Crystal & Symmetry & Method & Result \\
\hline
Ti4InN3 & P-6m2 & r2SCAN & theoretical density 6.09 g/cm³; energy relative to competing phases 34 meV atom⁻¹; cohesive energy 5.99 eV atom⁻¹; density of states at the Fermi energy 0.18 per eV per atom \\
ScCoO3 & R3c & r2SCAN & theoretical density 5.16 g/cm³; energy relative to competing phases 89 meV atom⁻¹; cohesive energy 5.96 eV atom⁻¹ \\